We ran r²SCAN-D4 on Cu-exchanged Ga-FER zeolite with 0 Ge and found that its binding energy E_b of adsorbed N₂ is 78.4 kJ/mol, its binding energy E_b of adsorbed CO₂ is 47.1 kJ/mol, its density is 1.98 g/cm³ and its PLD is 3.9 Å.